Computed values

Task: estimate the hybrid DFT (HSE06) result for baddeleyite (ZrO$_{2}$) (4-coordinated O lattice site).
Answer: shortest O–Zr interatomic distance 2.15 angstrom, spring constant for stretching between oxygen and the closest zirconium atom 3.5 eV/Å², separation of oxygen from its 2nd nearest neighbouring zirconium atom 2.18 angstrom, bond-stretching force constant between oxygen and its 2nd closest zirconium atom 2.9 eV/Å², O–Zr distance (3rd nearest Zr atom) 2.24 angstrom and O–Zr stretching force constant for the 3rd nearest Zr atom 1.4 eV/Å²